r2SCAN run on Pd2AuIn2, (100) thin film, about 11 Å thick (on the ordered crystal's own axes), with Sb for the outermost In finished: near-Fermi-level density of states (DOS, window half-width ≈ 0.2 eV) = 0.388 states/eV per atom
LDA run on RbAuZnS2 [No. 12], arsenic substituting for sulfur, 1 in 12 (remark: doubtful: it includes the strain energy of another functional's geometry) finished: substitutional energy = 2.34 eV
HSE06 run on TiTa5Al2C4 [No. 164] finished: near-Fermi-level density of states (DOS, window half-width ≈ 0.4 eV) = 0.189 states/eV per atom
BEEF-vdW run on Sc4MnCrCo6 [C2/m] finished: net magnetic moment μ = 0.68 μ_B/atom
vdW-DF-C09 run on karrooite (MgTi2O5) [Cmcm], Ir substituting for Ti, 1 in 12 (remark: doubtful: it includes the strain energy of another functional's geometry) finished: substitutional energy = 8.84 eV
MACE-MPA-0 (machine-learned potential) run on Co9PdB4P2 [P1], close pair finished: pairwise interaction energy ΔE_int (positive = repulsive) = -0.485 eV
mBEEF run on BaInGa2Ge(100) slab [No. 5], 9.7 Å film (remark: doubtful) finished: near-Fermi-level density of states (DOS, window half-width ≈ 0.2 eV) = 0.353 states/eV per atom
r2SCAN run on YZrBi(100) slab [No. 139], 8.5 Å film finished: mean nearest-neighbour (NN) spacing = 3.104 Å, distance between the top and bottom atomic planes of the slab = 6.921 Å, minimum distance between any two atoms = 3.006 Å
HSE12 run on ullmannite-type IrBiTe(001) slab, 9.8 Å film finished: electron affinity (EA) = 4.40 eV
PET-OMat-S (machine-learned potential) run on CdIn4As4Se [No. 160], germanium substituting for arsenic (site 1 of 4), 1 in 16 finished: substitutional energy = 1.27 eV
PBEsol run on CrGe2 [Pnma], (001) surface, 8.2 Å film finished: surface energy per unit area = 2.08 J/m^2
r2SCAN+rVV10 run on Bi2Sb2S3Te3, 2D sheet finished: ionization energy = 5.27 eV